Simulation summary

cubic AuZn(100) on top of cubic PbS(100) was studied in r2SCAN+rVV10, where its shortest distance across equals 2.30 Å and its interface dipole equals 0.662 eV. half-Heusler YPtSb(110) on top of orthorhombic La<sub>2</sub>TiO<sub>5</sub>(001), lattice match 2 was studied in r2SCAN+rVV10 with HSE06 band edges, where its valence offset (film less substrate) equals 3.71 eV and its conduction offset (film less substrate) equals -0.743 eV. tetragonal Sn(110) on top of hexagonal NbSi<sub>2</sub>(0001) was studied in r2SCAN+rVV10, where its work of separation equals 2.08 J/m², its shortest distance across equals 2.68 Å and its contact potential equals 0.442 eV. Pm-3m TmIn3(111) on P-3m1 HfSe2(0001) was studied in r2SCAN+rVV10 with HSE06 band edges (remark: this method failed a lab check: a barrier's change between two metals on one substrate; 4f levels left out), where its electron barrier equals 0.184 eV and its hole barrier equals 0.814 eV.